Computed values

[TM] V2SnO6 (space group P-31m), opposite spins on successive (11-20) layers (remark: doubtful: it includes the strain energy of another functional's geometry): energy relative to the ferromagnetically initialized configuration = 1.45 meV per V atom
[r2SCAN meta-GGA] Cs2KVBr6 (space group Fm-3m), spins alternating (001) planes (remark: doubtful): energy relative to the ferromagnetically initialized configuration = 15.58 meV per V atom
[mBEEF] ZrV2Se4Te2 (space group P3m1), spin-unpolarized (remark: doubtful: it includes the strain energy of another functional's geometry): energy relative to the ferromagnetically initialized configuration = 383.2 meV per V atom
[GGA-PBEsol] Sr2VNbO6 (space group C2/m), spin-unpolarized (remark: doubtful): energy relative to the ferromagnetically initialized configuration = 23.60 meV per V atom
[OFR2] V3Nb3Ge2Si (space group P-62m), no spin (remark: doubtful: it includes the strain energy of another functional's geometry): energy relative to the ferromagnetically initialized configuration = 101.7 meV per V atom
[r2SCAN meta-GGA] CdVF6 (space group Fm-3m), no spin (remark: doubtful: it includes the strain energy of another functional's geometry): energy relative to the ferromagnetically initialized configuration = 388.5 meV per V atom
[BEEF-vdW] MgV2O4 (space group Cmcm), opposite spins on successive (010) layers (remark: doubtful: it includes the strain energy of another functional's geometry): energy relative to the ferromagnetically initialized configuration = -45.53 meV per V atom
[r2SCAN meta-GGA] VTeS (space group P2/m), spin-unpolarized (remark: doubtful: it includes the strain energy of another functional's geometry): energy relative to the ferromagnetically initialized configuration = 129.7 meV per V atom
[r2SCAN meta-GGA] HfV2SnS8 (space group P2/m), opposite spins on successive (001) layers (remark: doubtful: it includes the strain energy of another functional's geometry): energy relative to the ferromagnetically initialized configuration = 2.67 meV per V atom
[optB88-vdW] Cs2NaVClF5 (space group I4mm), no spin (remark: doubtful: it includes the strain energy of another functional's geometry): energy relative to the ferromagnetically initialized configuration = 1082 meV per V atom
[WC] RbCaVI2Cl4 (space group C2), opposite spins on successive (010) layers (remark: doubtful: it includes the strain energy of another functional's geometry): energy relative to the ferromagnetically initialized configuration = 9.83 meV per V atom
[TM] TiAl3-type VPt3, opposite spins on successive (101) layers (remark: doubtful: it includes the strain energy of another functional's geometry): energy relative to the ferromagnetically initialized configuration = 14.86 meV per V atom
[DFT-LDA] A15 V3Ga, opposite spins on successive (111) layers (remark: doubtful: it includes the strain energy of another functional's geometry): energy relative to the ferromagnetically initialized configuration = -0.01 meV per V atom
[rev-vdW-DF2] NbV2S2Se4 (space group P3m1), spin-unpolarized: energy relative to the ferromagnetically initialized configuration = 48.08 meV per V atom
[TM] Ta5VPt2 (space group P-4m2), spins alternating (110) planes (remark: doubtful: it includes the strain energy of another functional's geometry): energy relative to the ferromagnetically initialized configuration = 24.39 meV per V atom
[r2SCAN meta-GGA] ZrVSi2O7 (space group C2), opposite spins on successive (010) layers (remark: doubtful): energy relative to the ferromagnetically initialized configuration = -0.37 meV per V atom